DFT results

| Formula | Symmetry | Case | Functional | Remark | Result | experiment |
|---|---|---|---|---|---|---|
| Cd2ZnS2Se | I-4m2 | (100) surface, 8.1 Å film | rev-vdW-DF2 | doubtful: it includes the strain energy of another functional's geometry | surface energy 0.46 J/m2 | - |
| ZnCdHg₂S₃Se | Pmm2, #25 | - | Stillinger-Weber (force field) | - | shear modulus (Hill average) 23.69 GPa; Young's modulus (Hill average) 63.20 GPa; highest zone-centre vibration of the computed cell 422.7 cm⁻¹; energy of mixing from Cd2Hg2S3Se and Zn2Hg2S3Se in the Pmm2 structure 0.141 meV/atom; Poisson's ratio (Hill average) 0.334; longitudinal speed of sound in a polycrystal 3.840 km/s | - |
| CuNi7 | Fm-3m | Zn substituting for Ni (next to 12 Ni), 1 in 28 | PBEsol | - | density of states within about 0.4 eV of the Fermi level 1.406 states/eV per atom; spin polarisation near the Fermi level -51.43 %; largest spin moment on one atom 0.563 μB | - |
| NbW3Ti2C6 | C2/m | (010) surface, 4.6 Å film | PBE | doubtful: it includes the strain energy of another functional's geometry | surface energy 3.00 J/m2 | - |
| Zr₅Al₂C₃ | C2/m, #12 | - | r2SCAN | - | lattice constant a 5.767 Å; lattice constant b 3.329 Å; lattice constant c 17.36 Å | - |
| rutile SnO₂ | P4₂/mnm, #136 | - | PBEsol | - | calculated band gap 0.88 eV | band gap 3.7 eV (rutile, 0 K) |
| SrCaO₂(11-20) | P-6m2, #187 | 3.4 Å thick film | PBE | - | ionization energy 1.72 eV | - |
| AlVSe₄ | P2/m, #10 | sheet, 2 layers thick | LDA (VWN) | - | net moment 0.00 μB/atom | - |
| ZrN | I4/mmm | C substituting for N, under -3% of biaxial strain in the (001) plane, 25% C | PBE | - | density of states within about 0.4 eV of the Fermi level 0.267 states/eV per atom | - |
| GaP(110) | - | 11.7 Å thick film | PBE | - | calculated band gap 1.21 eV | bulk GaP (zinc blende, F-43m): band gap 2.26 eV (indirect) |
| WCr₂Si₆ | C222, #21 | - | r2SCAN | doubtful | mean electron mass 0.81 m_e | - |
| Ga₂B₂Sb₃P | Fmm2, #42 | - | PET-OMat-S (machine-learned potential) | - | volume 21.5 Å³/atom | - |
| Ge₃Si₃N₈ | Pm, #6 | neutral point defect V_{N} (site 6 of 8), 28-atom host supercell, chemical potentials taken from the elemental phases | rVV10 | doubtful: it includes the strain energy of another functional's geometry | defect formation energy 3.04 eV | - |
| Si2CGe | P3m1 | neutral Ge-on-C antisite (site 2 of 2), 32-atom cell | PBEsol | - | density of states within about 0.4 eV of the Fermi level 0.162 states/eV per atom | - |
| SrCaTi₂O₆ | I-42m, #121 | - | rigid-ion Morse (force field) | doubtful: the cell and its end members may not have kept one structure | energy of mixing from CaTiO3 and SrTiO3 in the I4/mcm structure 12.34 meV/atom | - |
| Al₃PAsSb(010) | Cm, #8 | 4.1 Å thick film | HSE06@PBE | - | ionization energy 5.97 eV | - |
| rock-salt AgCl(001) | - | 8.4 Å thick film | PBEsol | - | calculated smallest direct gap 2.667 eV | bulk AgCl (Fm-3m): smallest direct gap 5.15 eV (single crystal, direct transition at zone centre) |
| Au | - | neutral point defect Nᵢ, simulation box of 27 atoms | WC | doubtful | density of states within about 0.4 eV of the Fermi level 0.400 states/eV per atom | - |
| TiNiSi(001) | P4/nmm, #129 | 12.4 Å thick film | PBEsol | doubtful: it includes the strain energy of another functional's geometry | surface energy 1.97 J/m2 | - |
| AgAl(10-11) | R-3m, #166 | 10.2 Å thick film | PET-OMat-S (machine-learned potential) | - | surface energy 0.85 J/m2 | - |
| delta-MoN | P63mc | Bi substituting for Mo (site 2 of 2), 1 in 16 | r2SCAN+SOC | doubtful: it includes the strain energy of another functional's geometry | substitution energy 6.97 eV | - |
| NaH(001) | Fm-3m, #225 | 12.0 Å thick film | r2SCAN | - | ionization energy 4.41 eV | - |
| Na₂CdSnS₄(001) | I-42m, #121 | 9.9 Å thick film | PBE | - | ionization energy 5.99 eV | - |
| Li₇BiO₆ | R3, #146 | - | PBE0+D3(BJ)-ATM | doubtful | calculated widest gap near the Fermi level 4.445 eV | - |